Simulation summary

DFT (PBEsol) run on LaNi2Si (lanthanum nickel silicide) (R-3m, no. 166), (11-20) slab, 8.0 Å film finished: near-Fermi-level density of states (DOS, window half-width ≈ 0.2 eV) = 0.815 states/eV per atom
optB88-vdW run on Ru2Rh intermetallic (Cmcm, no. 63) finished: near-Fermi-level density of states (DOS, window half-width ≈ 0.2 eV) = 0.822 states/eV per atom
DFT (r2SCAN) run on CaC2-type LuC2 (I4/mmm), (100) surface, 5.3 Å film finished: near-Fermi-level density of states (DOS, window half-width ≈ 0.2 eV) = 0.292 states/eV per atom
DFT (PBEsol) run on Pt2Mo-type VNi2, (110) slab, 10.2 Å film finished: near-Fermi-level density of states (DOS, window half-width ≈ 0.2 eV) = 0.921 states/eV per atom
DFT (PBE) run on TaW2MoN4 (P3m1), (11-20) surface, 4.3 Å film finished: near-Fermi-level density of states (DOS, window half-width ≈ 0.2 eV) = 0.470 states/eV per atom
LDA (VWN) run on TaMoN2 (tantalum molybdenum nitride), (10-10) thin film, about 7 Å thick, with As for the outermost N finished: near-Fermi-level density of states (DOS, window half-width ≈ 0.2 eV) = 0.580 states/eV per atom
DFT (PBEsol) run on VSi (vanadium silicide) (Amm2, no. 38), (010) slab, 10.5 Å film finished: near-Fermi-level density of states (DOS, window half-width ≈ 0.2 eV) = 0.691 states/eV per atom
DFT (PBEsol) run on Sn2Si3C4Ge (R3m), (11-20) surface, 6.8 Å film finished: near-Fermi-level density of states (DOS, window half-width ≈ 0.2 eV) = 0.176 states/eV per atom
DFT (PBEsol) run on RhCoAl2 intermetallic (P4/mmm, no. 123), (110) slab, 4.2 Å film finished: near-Fermi-level density of states (DOS, window half-width ≈ 0.2 eV) = 1.018 states/eV per atom, DOS spin polarization near EF = -42.76 %, maximum site-projected spin moment = 0.760 Bohr magnetons
DFT (PBE) run on TiTaRu2 intermetallic (P4/mmm, no. 123), (110) slab, 6.5 Å film (remark: doubtful) finished: near-Fermi-level density of states (DOS, window half-width ≈ 0.2 eV) = 0.780 states/eV per atom
DFT (PBEsol) run on CoAl, (110) film, about 10 Å thick, with Ga for the outermost Al finished: near-Fermi-level density of states (DOS, window half-width ≈ 0.2 eV) = 0.611 states/eV per atom, maximum site-projected spin moment = 0.001 Bohr magnetons
DFT (LDA) run on Ir2P (iridium phosphide) (Fm-3m, no. 225), (111) slab, 6.5 Å film finished: near-Fermi-level density of states (DOS, window half-width ≈ 0.2 eV) = 0.568 states/eV per atom